Calculated properties

BaSr5S2Te2Se2 (Pm, No. 6) by r2SCAN (remark: doubtful) => electron effective mass m* 0.40 m₀